- GePBr7 (R3): r2SCAN+rVV10 formation energy -0.40 eV per atom
- Mo3Sb4Te2S6 (P-6m2): PBEsol volume 21.9 Å³ per atom
- Na2Au (I4/mcm), wavelength: 633, thickness: 10: PBEsol chroma C* 13, share of sunlight that a flat surface absorbs 25 %, transmittance of daylight through a film 10 nm thick 67 %, width of the hyperbolic range of photon energy 0.00 eV, contrast of the reflectance between polarisations at 633 nm 20 points
- tetragonal sodium tantalum oxide (P4/mbm): r²SCAN calculated band gap 2.83 eV; vs expt.: NaTaO3 (orthorhombic, Pnma): band gap 4.1 eV (direct)
- HgPtO2 (R-3m): optB86b-vdW volume 16.3 Å³ per atom
- Li6O2(O2) (C2/m): r²SCAN volume 8.3 Å³ per atom
- CaPd2As2 (I4/mmm): phonons alone in r2SCAN, at 300 K mean free path of electrons at 300 K in r2SCAN 5.6 nm
- CuWO2(AsO4) (Pnma): an independent-particle absorption spectrum (r2SCAN, shifted to HSE06's gap) birefringence at 589 nm 0.468, refractive index at 589 nm 2.25, calculated height of the onset of absorption above the band gap 0.11 eV